DFT results

Pb6LaO7Cl (C2/m, No. 12)
functional: r2SCAN+rVV10 shifted to the HSE06 gap
589 nm refractive index along an indicatrix axis inclined at 45° to a: 2.39
RI at 589 nm (16° from the c axis): 2.40
refractive index at 589 nm for light polarized along b: 2.46

LiCuMgS2 (Pccm, No. 49)
functional: r2SCAN shifted to the HSE06 gap
index of refraction along a at a wavelength of 589 nm: 2.19
refractive index at 589 nm for light polarized along b: 2.23
n (E ∥ c, λ = 589 nm): 2.22

C14H6CrO6S (P-1, No. 2)
functional: r2SCAN+rVV10 shifted to the HSE06 gap
589 nm refractive index along an indicatrix axis inclined at 6° to a: 1.91
RI at 589 nm (43° from the c axis): 2.11
refractive index at 589 nm in a direction 39° from the b axis: 3.10

K2MgHfTe4 (P2/m, No. 10)
functional: r2SCAN+rVV10 shifted to the HSE06 gap
n (λ = 589 nm, E nearly ⊥ ab): 2.91
refractive index at 589 nm for light polarized along b: 3.46
589 nm refractive index along an indicatrix axis inclined at 3° to a: 3.84

LiAgF4 (C2/m, No. 12)
functional: r2SCAN shifted to the HSE06 gap
589 nm refractive index along an indicatrix axis inclined at 34° to a: 1.47
RI at 589 nm (42° from the c axis): 1.95
refractive index at 589 nm for light polarized along b: 2.02

Rb4Ce3NpS8 (R-3m, No. 166)
functional: r2SCAN+rVV10 shifted to the HSE06 gap
n_⊥c (λ = 589 nm): 2.42
n (E ∥ c, λ = 589 nm): 2.11

C15H14Br2N2O3 (P-1, No. 2)
functional: r2SCAN+rVV10 shifted to the HSE06 gap
refractive index at 589 nm in a direction 38° from the b axis: 1.54
589 nm refractive index along an indicatrix axis inclined at 20° to a: 1.95
RI at 589 nm (31° from the c axis): 2.30

TlCdFeCl5 (C2/c, No. 15)
functional: r2SCAN+U+rVV10 shifted to the HSE06 gap
589 nm refractive index along an indicatrix axis inclined at 32° to a: 1.89
RI at 589 nm (53° from the c axis): 1.91
refractive index at 589 nm for light polarized along b: 1.92

CsInO2 (Pna21)
functional: r2SCAN shifted to the HSE06 gap
index of refraction along a at a wavelength of 589 nm: 1.86
refractive index at 589 nm for light polarized along b: 1.90
n (E ∥ c, λ = 589 nm): 1.88

CsRb2Tl3Br6 (C2/m, No. 12)
functional: r2SCAN+rVV10 shifted to the HSE06 gap
RI at 589 nm (37° from the c axis): 1.91
refractive index at 589 nm for light polarized along b: 1.92
589 nm refractive index along an indicatrix axis inclined at 50° to a: 1.92

SrPbBr4 (P2/m)
functional: r2SCAN+rVV10 shifted to the HSE06 gap
index of refraction along a at a wavelength of 589 nm: 1.97
n (E ∥ c, λ = 589 nm): 2.06
refractive index at 589 nm for light polarized along b: 2.06

ordered In0.25Ga0.75Se (P6_3mc, No. 186)
functional: r2SCAN+rVV10 shifted to the HSE06 gap
n_⊥c (λ = 589 nm): 2.92
n (E ∥ c, λ = 589 nm): 2.96

MnZrF6·5H2O (C2, No. 5)
functional: r2SCAN+U+rVV10 shifted to the HSE06 gap
refractive index at 589 nm for light polarized along b: 1.49
n (λ = 589 nm, E nearly ⊥ ab): 1.50
589 nm refractive index along an indicatrix axis inclined at 3° to a: 1.52

C27H20Br2O3 (P1, No. 1)
functional: r2SCAN+rVV10 shifted to the HSE06 gap
refractive index at 589 nm in a direction 50° from the b axis: 1.73
RI at 589 nm (24° from the c axis): 1.83
589 nm refractive index along an indicatrix axis inclined at 19° to a: 1.93

kosmochlor (NaCrSi2O6)
functional: r2SCAN+U shifted to the HSE06 gap
RI at 589 nm (10° from the c axis): 1.73
refractive index at 589 nm for light polarized along b: 1.74
589 nm refractive index along an indicatrix axis inclined at 28° to a: 1.75
expt.: refractive index 1.756 (ureyite, at 589 nm, middle principal value)

BaMn2Fe4O11 (Cc, No. 9)
functional: r2SCAN+U shifted to the HSE06 gap
RI at 589 nm (13° from the c axis): 2.44
589 nm refractive index along an indicatrix axis inclined at 13° to a: 2.60
refractive index at 589 nm for light polarized along b: 2.61

Sr2Ca2Bi2S (I4/mmm, No. 139)
functional: r2SCAN shifted to the HSE06 gap with spin–orbit coupling
n_⊥c (λ = 589 nm): 3.54
n (E ∥ c, λ = 589 nm): 3.70

La2BiCuS5 (Pnma, No. 62)
functional: r2SCAN shifted to the HSE06 gap
index of refraction along a at a wavelength of 589 nm: 3.55
refractive index at 589 nm for light polarized along b: 3.31
n (E ∥ c, λ = 589 nm): 3.33

Sr3Nd2UAs6 (C2/m)
functional: r2SCAN+rVV10 shifted to the HSE06 gap
n (λ = 589 nm, E nearly ⊥ ab): 3.25
589 nm refractive index along an indicatrix axis inclined at 3° to a: 4.57
refractive index at 589 nm for light polarized along b: 4.74

sulfur tetrabromide (Ama2, No. 40)
functional: r2SCAN+rVV10 shifted to the HSE06 gap
index of refraction along a at a wavelength of 589 nm: 3.39
refractive index at 589 nm for light polarized along b: 2.78
n (E ∥ c, λ = 589 nm): 2.51

FrICl6 (R-3m, No. 166)
functional: r2SCAN+rVV10 shifted to the HSE06 gap
n_⊥c (λ = 589 nm): 2.42
n (E ∥ c, λ = 589 nm): 2.49

Sr6AsP2Cl3 (C2/m)
functional: r2SCAN+rVV10 shifted to the HSE06 gap
index of refraction at 589 nm for light polarized perpendicular to the ab-plane: 2.47
refractive index at 589 nm for light polarized along b: 2.60
index of refraction along a at a wavelength of 589 nm: 2.60

Rb5Tl3O (Cmcm, No. 63)
functional: r2SCAN shifted to the HSE06 gap
index of refraction along a at a wavelength of 589 nm: 3.17
refractive index at 589 nm for light polarized along b: 1.67
n (E ∥ c, λ = 589 nm): 2.22

C8H6Cu2I2N2 (P21/c)
functional: r2SCAN+rVV10 shifted to the HSE06 gap
589 nm refractive index along an indicatrix axis inclined at 14° to a: 2.22
RI at 589 nm (28° from the c axis): 2.59
refractive index at 589 nm for light polarized along b: 3.00

SrSc2Si3O10 (P2_1/m, No. 11)
functional: r2SCAN shifted to the HSE06 gap
refractive index at 589 nm for light polarized along b: 1.72
589 nm refractive index along an indicatrix axis inclined at 40° to a: 1.75
RI at 589 nm (24° from the c axis): 1.76

Mg30CrVO32 (P4/mmm, No. 123)
functional: r2SCAN+U shifted to the HSE06 gap
n_⊥c (λ = 589 nm): 1.71
n (E ∥ c, λ = 589 nm): 1.72

KHC4O4Cl2 (P1)
functional: r2SCAN shifted to the HSE06 gap
RI at 589 nm (42° from the c axis): 1.58
refractive index at 589 nm in a direction 51° from the b axis: 1.75
refractive index at 589 nm in a direction 39° from the b axis: 1.86

NaMgBO3 (C2/c, No. 15)
functional: r2SCAN shifted to the HSE06 gap
RI at 589 nm (34° from the c axis): 1.57
refractive index at 589 nm for light polarized along b: 1.62
589 nm refractive index along an indicatrix axis inclined at 24° to a: 1.63

C6S4I4 (P-1, No. 2)
functional: r2SCAN+rVV10 shifted to the HSE06 gap
589 nm refractive index along an indicatrix axis inclined at 10° to a: 1.97
RI at 589 nm (20° from the c axis): 2.50
refractive index at 589 nm in a direction 20° from the b axis: 2.58

Ni5ZrO4(BO3)2 (Pmc2_1, No. 26)
functional: r2SCAN+U shifted to the HSE06 gap
index of refraction along a at a wavelength of 589 nm: 2.03
refractive index at 589 nm for light polarized along b: 2.05
n (E ∥ c, λ = 589 nm): 2.02

SrVF5 (C2/c, No. 15)
functional: r2SCAN+U shifted to the HSE06 gap
n (E ∥ c, λ = 589 nm): 1.43
refractive index at 589 nm for light polarized along b: 1.46
n(589 nm) for E ⊥ bc: 1.49

Cu3Zn(OH)6Cl2 (P-3m1, No. 164)
functional: r2SCAN+rVV10 shifted to the HSE06 gap
n_⊥c (λ = 589 nm): 1.80
n (E ∥ c, λ = 589 nm): 1.77